Computed values

- Ge4Si3C (Pm): r2SCAN a 6.497 angstrom, length of lattice vector b 3.731 angstrom, c 6.526 angstrom, ρ 4.303 g cm⁻³, average distance from each atom to its closest neighbor 2.190 angstrom, conventional unit cell angle β 109.3 °
- Mo4STe7 (P3m1): r2SCAN+rVV10 lowest Γ-point phonon frequency excluding acoustic modes (imaginary reported as negative) 16.00 cm⁻¹
- BiCuO4 (Cmmm): PBEsol+DMFT highest long-lived on-site d-electron moment in the paramagnetic (PM) phase 0.329 μB, maximum instantaneous local moment of a d shell 0.988 μB, quasiparticle mass enhancement 1/Z 1.522
- CoPdNi2 (R3m), +1.2% (0001) biaxial strain: EAM (force field) cell volume per atom 12.3 Å3/atom
- Ba3Sr4O7 (Immm), ε_[001] = -2.4%, uniaxial: PBEsol (remark: without LO-TO splitting) ω_max(Γ) 437 cm⁻¹
- Pd3Hg (I4/mmm), at the lattice parameters of Pd3In: r2SCAN DOS within ~0.2 eV of E_F 0.885 states/eV per atom, mean carrier speed at the Fermi energy 2.197 10⁵ m/s
- Sr2LuBiO6 (Fm-3m): r2SCANh+SOC theoretical bandgap energy 3.54 eV
- GaAlBAs3 (Imm2): PBEsol (remark: doubtful) average electronic part of the relative permittivity 12.22, Tr(κ_L)/3 at 300 K 29.67 W/m-K, average κ_L at 300 K (isotopically pure) 30.36 W/m-K, isotropically averaged refractive index n(λ → ∞) 3.496
- Ca2VO3 (Immm): PBEsol Hill-averaged shear modulus G_H 88.17 GPa, Young's modulus (Voigt–Reuss–Hill average) 217.8 GPa, maximum local spin moment 2.103 μB, Poisson's ratio (Hill) 0.235, polycrystalline longitudinal elastic wave velocity v_l 7.801 km s⁻¹, S-wave velocity of the polycrystalline material 4.589 km s⁻¹
- InAlAsSb (Pmm2), -3.6% biaxial strain in the (100) plane: PET-MAD-S 1.6 (machine-learned potential) energy difference ΔE with respect to the unstrained lattice 25.38 meV/atom, mean in-plane normal stress in the tension-positive convention -4.034 GPa
- Ca2Y4SO7 (R3m): HSE06 theoretical min. direct gap 4.804 eV
- Ta5MoN6 (Imm2): PBEsol K_0 332 GPa